First-principles data

Ni interstitial in a-Al3O3N, ε_F = E_g/2, referenced to the VBM; HSE06 on r2SCAN geometries (remark: not checked against measurements; a learned potential made the glass); minimum-energy charge state q: 1 e
amorphous indium gallium zinc oxide with an atomic ratio of In:Ga:Zn = 1:3:2, O atom (bonded to 1 In and 2 Ga; 3.86 Å from the defect) at interstitial H (charge -1; as a hydroxyl; nearest metals Zn at 2.4 Å, Zn at 2.4 Å, Zn at 2.4 Å, Ga at 2.6 Å and In at 2.7 Å); r²SCAN (remark: such values missed their lab check; a learned potential made the glass; metals trap two of the electrons, and in HSE06 such forms are almost never as stable as charge +1; includes a lasting rearrangement of the glass); C_Q (e²qQ/h) of ¹⁷O: 5.16 MHz; EFG asymmetry parameter η: 0.47
non-crystalline In-Zn oxide of metal composition In:Zn = 5:1, O atom (bonded to 3 In and 1 Zn; to 1 In and 3 Zn without the defect; 1.55 Å from the defect) at interstitial H (charge -1; as a hydroxyl; nearest metals Zn at 2.4 Å, Zn at 2.4 Å, Zn at 2.5 Å, In at 2.5 Å and In at 3.1 Å); r²SCAN (remark: not checked against measurements; a learned potential made the glass; metals trap two of the electrons, and in HSE06 such forms are almost never as stable as charge +1; includes a lasting rearrangement of the glass; without the cell's charged background, about 0.2 eV higher per unit of positive charge; with the core hole its sign may differ); initial-state contribution to the O 1s binding energy shift from the average over O atoms in the defect-free film: -0.36 eV; ΔE_B(O 1s, initial state) with respect to the same site in the defect-free cell: -0.60 eV
monoclinic ZrO2 (space group P21/c), Nb on Zr's site next to Sc on Zr's site, charge +1, spin 1/2, about C1 symmetry, nucleus: Sc with 7 O at 2.12 to 2.31 Å, part of the defect, 2.2 Å from the atom with the most spin; PBEsol on HSE06 geometries (remark: a lower, rearranged state exists); Voronoi spin population of the atom: -0.007 electrons
isolated Ti adatom on H-terminated 4H-SiC(0001) (one H per topmost Si), allowing chemical reaction with the surface; HSE06+D3(BJ)//r2SCAN+rVV10 (remark: the same calculation in r2SCAN+rVV10 missed its lab check; it reacts with the surface, and a lower structure may well be missing); E_b = E_slab + E_atom − E_slab+atom: 2.21 eV
regular Si atom (as a self-trapping site) near the interface of SiO2 on Si3N4, 4-coordinated site (all N) in amorphous Si3N4, 5.4 Å away from interface 1; HISS (remark: one site in one model; the glass itself may hold the carrier; the carrier is trapped on other atoms nearby; not converged with the cell's size; the same calculation in HSE06 missed its lab check); defect level (-1/-2) above E_V of a-Si3N4: 4.71 eV
RhSi (space group Pnma), Cr interstitial; r²SCAN (remark: not checked against measurements); dissolution energy of Cr, referenced to bulk Cr: 3.25 eV
β-Si3N4(10-10) (4.5 NH2/nm², 4.5 NH/nm²), O atom (bonded to N and Si of the surface) of adsorbed atomic O, 0.76 nm⁻² coverage; HSE06 ΔSCF on r2SCAN+rVV10 geometries (remark: its lab check passed, but had no case like this; at best metastable, as a reacted form is lower; a bond of the surface opens; less sure, as electrons probably drifted into a level that the hole pulls down); BE(O 1s) relative to E_vac of the surface prior to adsorption (single-line experimental calibration): 536.47 eV
elementary step AlH3(N(CH3)3)(ads) → AlH2(N(CH3)3)(ads) + H(ads) on Mo(110) bearing an Al precoverage of 14.3 nm⁻², surface cell area 1.12 nm²; harmonic transition-state theory on optB88-vdW//rev-vdW-DF2 (remark: the same calculation in rev-vdW-DF2 missed its lab check on clean surfaces' barriers; may be too fast, as any rise to the separated fragments isn't counted); log₁₀ of the forward rate constant k_f (s⁻¹) at 200 °C: 10.2; log₁₀ of the forward rate constant k_f (s⁻¹) at 300 °C: 10.8; log₁₀ of the forward rate constant k_f (s⁻¹) at 400 °C: 11.2; log10 of the reaction probability per gas-surface collision at 300 °C: 0.0
Ni(CH2CHCH2)Cp adsorbed on Ni/Si-terminated NiSi(111) precovered with 2.6 N(CH3)2 per nm², surface cell area 1.16 nm²; optB88-vdW//rev-vdW-DF2 (remark: the same calculation in rev-vdW-DF2 missed its lab check on clean surfaces); formation energy with respect to gas-phase allyl(cyclopentadienyl)nickel: -1.46 eV
NH2/H-terminated AlN(10-10) (one NH2 on each surface Al, one H on each surface N), band of the symmetric N-C stretch of CH3 bonded to N (3 modes per cell) at the reacting site after the step N-H* + Hf(NMe2)4 → N-Hf(NMe2)3* + HNMe2, cell area 0.9 nm²; r2SCAN+rVV10 (remark: noisy force constants; the product may have lower forms); lowest harmonic frequency in the band: 960 cm-1; maximum harmonic wavenumber among the band's modes: 990 cm-1
bare RuAl(110), ordered monolayer of the thiol C11H24S (R-SH → RS* + ½ H2, R = undecyl), 3.99 molecules per nm², 1 per cell; optB88-vdW on rev-vdW-DF2 geometries (remark: this kind of calculation missed its lab check; r2SCAN+rVV10's magnetism here may be an artefact; such changes were mostly too negative; noisy by about 0.05 eV); work function shift relative to the uncoated surface: -1.15 eV
antipolar orthorhombic (Pbca) HfO2 with Ca on 3.12% of the cation sites and Nb on 6.25% of the cation sites, stress-free, one quasi-random Hf29Nb2CaO64 cell; LDA (remark: not checked against measurements); smallest pseudocubic lattice constant: 4.947 Å; second-longest pseudocubic lattice parameter: 5.003 Å; maximum pseudocubic lattice parameter: 5.177 Å
hydroxylated m-HfO2(001) (7.6 μ-OH per nm²), band of the bend of OH bonded to two Hf (the highest in wavenumber of 5 such; one mode per cell) at the reacting site after the step O-H* + (O)2HfCl2* → (O)3HfCl* + HCl (earlier: HfCl4 binds at O-H and loses Cl as HCl, then the grafted group loses Cl as HCl to another O-H; one surface proton had also moved), cell area 1.1 nm²; PBEsol (remark: not checked against measurements; the product may have lower forms); IR band intensity per simulation cell (electric field along the surface normal): 0.0 km/mol
bare Re(0001), reaction CoCp(CO)2 → Co(C5H5)(CO)* + CO* (dissociative adsorption), 1.05 nm² cell; r2SCAN+rVV10; ZPE contribution to the adsorption energy of the precursor state before reaction: -0.03 eV; change in zero-point energy from the separated reactants to the product: -0.05 eV
antiparallel bilayer of CdI2-type CaBr2 with AbC AcB stacking, bottom-up stacking notation, uppercase anions; rev-vdW-DF2 with spin-orbit coupling (remark: not checked against measurements); electrostatic potential offset Δφ of the upper layer relative to the lower (averaged over atomic positions): -33.0 mV
a-Hf0.5Zr0.5O2/a-SiO2 stack, Hf atom (bonded to 6 O at 2.02 to 2.22 Å and 1 H at 2.20 Å; bonded to the added H; 3.4 Å into the amorphous Hf0.5Zr0.5O2 from the interface) at interstitial H (charge -2; spin moment 1 μB; 4.5 Å into the amorphous Hf0.5Zr0.5O2 from the interface) in a stack; PBEsol ΔSCF on HSE06 geometries (remark: atoms' shifts narrowly missed their lab check; one small model of the interface; includes a wider rearrangement of the stack; includes a move of the unpaired electrons, which photoemission may not show; the frozen core made Hf's shifts 21% too large in test molecules); final-state contribution to the Hf 4f core-level shift relative to the mean line inside defect-free amorphous Hf0.5Zr0.5O2: -0.41 eV
N-for-Si substitution near the Si4O5N2/Si(001) interface, 2.1 Å from interface 1 on the Si side; HISS (remark: one site in one model; includes a wider rearrangement of the stack; the same calculation in HSE06 missed its lab check); +1/0 CTL with respect to the VBM of Si: 1.15 eV
non-crystalline Ga-Zn oxide of metal composition Ga:Zn = 2:1, Ga atom (bonded to 4 O and 1 H; to 4 O without the defect; 1.87 Å from the defect) at interstitial H (charge -1; as H on metal; nearest metals Zn at 1.6 Å, Ga at 1.9 Å, Ga at 2.9 Å, Ga at 2.9 Å and Ga at 3.0 Å); r²SCAN (remark: such values missed their lab check; a learned potential made the glass; usually not the lowest form at this charge); gallium-71 quadrupolar coupling C_Q: 12.9 MHz; EFG asymmetry parameter η: 0.72
amorphous Ta3N5, reaction Ta-N + HBr → Ta-Br + H-N of one molecule with one Ta-N bond, at one 2.18 Å bond picked as typical, with the attacked Ta bonded to 6 N, and the leaving N to 3 Ta at angles of 92° and 95° to the bond; r2SCAN+rVV10 (remark: a learned potential made the glass; other bonds change too; the molecule falls apart with no barrier; the attacked bond doesn't fully break; the energy may include a settling of the glass); zero-point contribution to the energy of reaction (referenced to the isolated molecule and pristine glass): 0.20 eV
amorphous As2Se3 network, reaction As-Se + HCl → As-Cl + H-Se of one molecule with one As-Se bond, at one 2.4 Å bond picked as typical, with the attacked As bonded to 3 Se, and the leaving Se to 1 Se and 1 As at an angle of 97° to the bond; transition-state theory on r2SCAN+rVV10 (remark: not checked against measurements; a learned potential made the glass; other bonds change too; the highest of 2 saddles; includes a lasting rearrangement of the glass; no tunnelling or back reaction); lg r at 400 °C (reaction frequency r per bond in s⁻¹, gas uptake equilibrated at 1 bar): -0.7; lg r at 900 °C (reaction frequency r per bond in s⁻¹, gas uptake equilibrated at 1 bar): 2.3
vacant O site near the boundary between non-crystalline La2O3 and non-crystalline SiO2, 1.2 Å into the amorphous SiO2 from interface 1, total charge 0, reaction: Si-Si + H2 → Si-H + H-Si; r2SCAN + harmonic transition-state theory (remark: one path at one site in one model; may include a change elsewhere in the stack; only H's modes are counted; no tunnelling; not checked against measurements); forward H/D kinetic isotope effect at 125 °C: 1.8; forward H/D kinetic isotope effect at 400 °C: 1.9; KIE (k_H/k_D) of the reverse reaction at 125 °C: 2.7; KIE (k_H/k_D) of the reverse reaction at 400 °C: 1.9
fluorinated (0001)-oriented alpha-phase Al2O3, fluorine areal density 10.2×10¹⁴ cm⁻², ligand transfer F* + HI → I* + HF, which hands I to a top Al atom (originally bonded to 2 O and 2 F), 1.37 nm² surface cell; rev-vdW-DF2//r2SCAN+rVV10 (remark: r2SCAN+rVV10 missed its lab check on barriers; a lower path may exist; the starting site has a lower form); forward activation barrier starting from the adsorbed reactant: 0.43 eV; energy of the transition state relative to the isolated reactants: 0.20 eV; backward barrier from the adsorbed product state: 0.05 eV
bare Ge(100), with buckled dimers (p(2×2)), band of the rock of CH3 bonded to N (the 3rd highest in wavenumber of 4 such; one mode per cell) at the reacting site after the step SiMe3(NMe2) → SiMe3* + NMe2*, 1.3 nm² cell; PBEsol (remark: not checked against measurements; the product may have lower forms); IR band intensity per simulation cell (electric field along the surface normal): 0.0 km/mol